bare Cu(111), reaction CF3COOH → O2CCF3* + H*, 0.88 nm² cell, gas at 10 Pa
functional: transition-state theory on rev-vdW-DF2//r2SCAN+rVV10
remark: this method missed its lab check on sticking probabilities; assumes that the H is carried off
log10 of the net rate per site in s⁻¹, ignoring competing reactions (150 °C): 0.1
log10 of the net rate per site in s⁻¹, ignoring competing reactions (250 °C): 0.1
log10 of the net rate per site in s⁻¹, ignoring competing reactions (350 °C): 0.1
log10 of the net rate per site in s⁻¹, ignoring competing reactions (450 °C): 0.2

amorphous Si3N4 with 4.3 NH2 and 4.3 NH per nm², reaction HfI4 → HfI3* + I*, 1.16 nm² cell, gas at 10 Pa
functional: transition-state theory on r2SCAN+rVV10
remark: this method missed its lab check on sticking probabilities; includes a surface proton's move; its edge-sharing tetrahedra may be unusually reactive; one patch of a glass that a learned potential made; the product can fall back, so it assumes a further step that takes 1 s; the saddle may be that of another motion; the slab has a lower form; with estimated vibrations
log10 of the net rate per site in s⁻¹, ignoring competing reactions (150 °C): -9.3
log10 of the net rate per site in s⁻¹, ignoring competing reactions (250 °C): -5.3
log10 of the net rate per site in s⁻¹, ignoring competing reactions (350 °C): -2.6
log10 of the net rate per site in s⁻¹, ignoring competing reactions (450 °C): -1.9

bare Mo(110), reaction MoCl5 → MoCl4* + Cl* at a full inhibitor layer of C6H6 (bound by C6H6 → C6H5* + ½ H2; 2.6 per nm²), 1.54 nm² cell, gas at 10 Pa
functional: transition-state theory on rev-vdW-DF2//r2SCAN+rVV10
remark: not checked against measurements; an upper limit; other bonds change too; the adsorbed precursor is ionized, so this holds only at about one per cell; the inhibitors move aside, over an unknown barrier; with estimated vibrations
log10 of the net rate per site in s⁻¹, ignoring competing reactions (250 °C): 4.1
log10 of the net rate per site in s⁻¹, ignoring competing reactions (400 °C): 4.1
log10 of the net rate per site in s⁻¹, ignoring competing reactions (550 °C): 3.8

bare W(110), reaction Mo(cht)(CO)3 → Mo(cht)(CO)2* + CO* (Mo(cht)(CO)3 = tricarbonyl(cycloheptatriene)molybdenum) at a full inhibitor layer of acetic acid (bound by AcOH → C2H3O2* + ½ H2; 7.4 per nm²), 1.48 nm² cell, gas at 10 Pa
functional: transition-state theory on r2SCAN+rVV10
remark: not checked against measurements; from a constrained structure, not a true saddle; the final products' energy is unknown; with estimated vibrations
log10 of the net rate per site in s⁻¹, ignoring competing reactions (150 °C): -75.3
log10 of the net rate per site in s⁻¹, ignoring competing reactions (250 °C): -61.8
log10 of the net rate per site in s⁻¹, ignoring competing reactions (350 °C): -52.5

pristine Ru(0001), reaction Hf(NEtMe)4 → C12H31HfN4* + H* (by C-H scission; Hf(NEtMe)4 = tetrakis(ethylmethylamido)hafnium) at a full inhibitor layer of 3-hexyne (bound by hexyne → C6H9* + ½ H2; 3.2 per nm²), surface cell area 1.57 nm², p = 10 Pa
functional: transition-state theory on rev-vdW-DF2//r2SCAN+rVV10
remark: not checked against measurements; assumes that the H is carried off; with estimated vibrations
log10 of the net rate per site in s⁻¹, ignoring competing reactions (150 °C): -22.7
log10 of the net rate per site in s⁻¹, ignoring competing reactions (250 °C): -19.7
log10 of the net rate per site in s⁻¹, ignoring competing reactions (350 °C): -17.6

amorphous HfO2 with 6.7 OH per nm², reaction C4H12NOSi* + H2 → C4H13NOSi + H* at a full inhibitor layer of bis(dimethylamino)dimethylsilane (bound by SiMe2(NMe2)2 + H* → SiC4H12N* + C2H7N; 1.7 per nm²), 1.19 nm² cell, gas at 10 Pa
functional: transition-state theory on r2SCAN+rVV10
remark: this method missed its lab check on layers' densities and losses; one patch of a glass that a learned potential made
log10 of the net rate per site in s⁻¹, ignoring competing reactions (150 °C): -21.5
log10 of the net rate per site in s⁻¹, ignoring competing reactions (250 °C): -15.7
log10 of the net rate per site in s⁻¹, ignoring competing reactions (350 °C): -11.9
log10 of the net rate per site in s⁻¹, ignoring competing reactions (450 °C): -9.2

methyl-functionalized amorphous SiO2 (model of SiOCH) with 2.8 Si-CH3/nm² and 1.4 OH/nm², reaction pyrrole → NC4H4* + H* (by N-H scission, opening one of the surface's Si-O bonds), surface cell area 1.45 nm², p = 10 Pa
functional: transition-state theory on ωB97M-V//r2SCAN+rVV10
remark: r2SCAN+rVV10 missed its lab check on sticking probabilities; one patch of a glass that a learned potential made; the product can fall back, so it assumes a further step that takes 1 s; the slab may have a lower form; with estimated vibrations
log10 of the net rate per site in s⁻¹, ignoring competing reactions (150 °C): -25.7
log10 of the net rate per site in s⁻¹, ignoring competing reactions (250 °C): -23.4
log10 of the net rate per site in s⁻¹, ignoring competing reactions (350 °C): -21.8
log10 of the net rate per site in s⁻¹, ignoring competing reactions (450 °C): -20.6

hydroxylated m-ZrO2(-111) with 4.5 × 10¹⁴ bridging OH/cm², reaction [C5H13O2Si]* + Ru(EtCp)2 → EtCp* + [C5H13O2Si]Ru(EtCp)* (Ru(EtCp)2 = bis(ethylcyclopentadienyl)ruthenium) at a full inhibitor layer of trimethoxy(propyl)silane (bound by Si(nPr)(OMe)3 + H* → SiC5H13O2* + CH4O; 2.3 per nm²), surface cell area 1.33 nm², p = 10 Pa
functional: transition-state theory on r2SCAN+rVV10
remark: not checked against measurements; from a constrained structure, not a true saddle; the final products' energy is unknown; with estimated vibrations
log10 of the net rate per site in s⁻¹, ignoring competing reactions (150 °C): -56.6
log10 of the net rate per site in s⁻¹, ignoring competing reactions (250 °C): -46.1
log10 of the net rate per site in s⁻¹, ignoring competing reactions (350 °C): -39.0